Computed values

[harmonic transition-state theory on r2SCAN+rVV10//rev-vdW-DF2] the reaction cyclo[CCHCHCHCHCH]* → CHCHCHCCHCH* on Ru(10-11) (remark: the same calculation in rev-vdW-DF2 missed its lab check on barriers): log10(k1/s⁻¹), forward step, T = 200 °C = 2.1, log10(k1/s⁻¹), forward step, T = 300 °C = 4.1, log10(k1/s⁻¹), forward step, T = 400 °C = 5.4, base-10 logarithm of the reverse reaction rate constant in s⁻¹ at 300 °C = 1.9
[harmonic transition-state theory on rev-vdW-DF2] reaction Mo((CH3)3CN)2(N(CH3)2)2* → Mo((CH3)3CN)2(CH3NCH2)(N(CH3)2)* + H* on Mo(110) precovered with 3.4 N(CH3)2 per nm², slab cell with a surface area of 1.75 nm² (remark: this method missed its lab check on clean surfaces' barriers; the layer rearranges into a higher form than its reference, and a lower one may exist; may be too fast, as any rise to the separated fragments isn't counted): log10(k1/s⁻¹), forward step, T = 200 °C = -4.5, log10(k1/s⁻¹), forward step, T = 300 °C = -2.9, log10(k1/s⁻¹), forward step, T = 400 °C = -1.7, log10 of the unblocked reaction probability per gas-surface encounter at 300 °C (no blocking by the layer) = -17.9
[harmonic transition-state theory on RPBE//rev-vdW-DF2] CHCHCHC(CH)CHC* + O* → CCHCHC(CH)CHC* + OH* step on the (111) surface of Rh: log10 of the forward reaction rate per site in s⁻¹ at unit coverages and 200 °C = -1.3, log10 of the forward reaction rate per site in s⁻¹ at unit coverages and 300 °C = 1.3, log10 of the forward reaction rate per site in s⁻¹ at unit coverages and 400 °C = 3.1, log10 of the reverse reaction rate per site in s⁻¹ at unit coverages and 300 °C = 2.5
[harmonic transition-state theory on RPBE//rev-vdW-DF2] reaction Ir(EtCp)* → Ir(cyclo[C(CHCH3)CHCHCHCH])* + H* on Ir(211): log10(k1/s⁻¹), forward step, T = 200 °C = 7.3, log10(k1/s⁻¹), forward step, T = 300 °C = 8.2, log10(k1/s⁻¹), forward step, T = 400 °C = 8.9, log10 of the reverse reaction rate per site in s⁻¹ at unit coverages and 300 °C = 1.4
[harmonic transition-state theory on rev-vdW-DF2] reaction Cu(CH3)* + H* → Cu* + CH4* on Cu(111) (remark: this method missed its lab check on barriers; the saddle is only one stage's, and another may be higher; DFT didn't follow the whole path): log10 of the forward reaction rate per site in s⁻¹ at unit coverages and 200 °C = 5.4, log10 of the forward reaction rate per site in s⁻¹ at unit coverages and 300 °C = 6.7, log10 of the forward reaction rate per site in s⁻¹ at unit coverages and 400 °C = 7.7, log10 of the reverse reaction rate per site in s⁻¹ at unit coverages and 300 °C = 1.2